DFT results

When Ba3Ti2S7 [I4/mmm] (on the lattice of Ba3Hf2S7) is calculated with DFT (PBEsol), the density of states within about 0.4 eV of the Fermi energy is 0.260 states/eV per atom. We ran AM05 on GaAl$_2$Zn$_6$V$_3$ [C2/m, no. 12] (under 2 GPa) and found that its density of states within about 0.4 eV of the Fermi energy is 0.413 states/eV per atom. When ScY$_2$ [Cmcm, no. 63] (lattice fixed to that of La$_2$Sc) is calculated with HISS (remark: doubtful: it relaxed to a cell whose proportions differ from the given one's by over 8%), the density of states within about 0.4 eV of the Fermi energy is 1.230 states/eV per atom. When Hf$_4$AsPTe$_4$ [C2/m, no. 12] is calculated with HSE06+D3(BJ), the density of states within about 0.4 eV of the Fermi energy is 0.270 states/eV per atom.